NiHf, (010)-oriented film, thickness ≈ 15 Å, Zr substituted for the outermost Hf by PW91 → workfunction 3.6 eV
MnCdTe2 (10-10) surface in P-3m1, 11.0 Å thick by DFT-PBE (remark: not the ground state) → workfunction 4.8 eV
ordered PtS0.5Se1.5 (010) surface in Cm, 5.6 Å thick by DFT-PBEsol → workfunction 5.5 eV
Ni2BaAs2 (001) surface in C2/m, 7.9 Å thick by DFT-PBE → workfunction 4.0 eV
Hf4S3Te4Se, sheet by DFT-PBE → workfunction 4.9 eV
tungsten (W) in Pm-3n, (111) face, 6.9 Å thick by DFT-PBE → workfunction 4.4 eV [experiment: W (phase not stated): work function = 4.6 eV (single crystal, (111) face, surface structurally changed by prolonged high-temperature outgassing; relative to W foil taken as 4.55 eV)]
TiSTe, neutral Ti-on-Te antisite in a sheet, under +1% of biaxial strain in its plane, 36-atom cell by DFT (r2SCAN) (remark: doubtful) → workfunction 5.1 eV
fcc cobalt (110) surface, 7.4 Å thick by DFT-PBEsol → workfunction 4.5 eV [experiment: Co (fcc, Fm-3m): work function = 5 eV]
ordered Sb2S0.5SeTe1.5, Bi substitutional on Se (6-fold site) in a sheet, site fraction 1/4 by DFT-PBE (remark: doubtful) → workfunction 5.1 eV
titanium aluminide (TiAl) in P-6m2, (11-20) face, 7.2 Å thick by DFT-PBE → workfunction 3.4 eV
aluminum (Al), (110) face, 8.5 Å thick by DFT-PBE → workfunction 3.8 eV [experiment: work function = 4.28 eV (fcc, (110) face)]
Co2GeSi in P21, (001) surface, 13.4 Å film by DFT-PBE → workfunction 4.3 eV